Calculated properties

Compound & Case & Theory & Remark & Ionisation energy (mean of both faces) [eV] & Electron affinity (mean of both faces) [eV] & Calculated band gap (counting any surface states) [eV] \\
\hline
freestanding HfO2 membrane with (001) faces and 2 cation layers, derived from the tetragonal P42/nmc polymorph & indices in the a, b, c = 3.6, 3.6, 5.2 Å setting, adsorbate-free, no symmetry breaking allowed & one-shot HSE06 on r2SCAN+rVV10 orbitals and geometries & not checked against measurements; keeps its phase only while its symmetry is held; the k-mesh can miss a band edge & 8.48 & 2.72 & 5.76 \\
a free-standing (100) film of 8 cation layers cut from polar orthorhombic (Pca21) ZrO2 & polar axis c, with 2 H2O taken up on each face per 26 Å² cell & HSE06 on r2SCAN+rVV10 geometries & not checked against measurements; sensitive to the arrangement of H; the k-mesh can miss a band edge & 7.10 & 1.48 & 5.62 \\